We ran r2SCAN meta-GGA on an O atom (bonded to 2 Ga and 2 Zn; to 2 Ga and 1 Zn without the defect; 3.54 Å from the defect) at an O vacancy (charge 0; the missing O was bonded to 2 In, 1 Ga and 1 Zn; nearest metals Zn at 1.8 Å, In at 1.9 Å, In at 2.7 Å, Ga at 3.3 Å and Ga at 3.5 Å) in amorphous InGaZnO4 quenched at 270 K/ps (remark: such values missed their lab check; a learned potential made the glass; includes a lasting rearrangement of the glass) and found that its oxygen-17 quadrupolar coupling C_Q is 3.34 MHz and its asymmetry parameter η of the electric field gradient tensor is 0.67.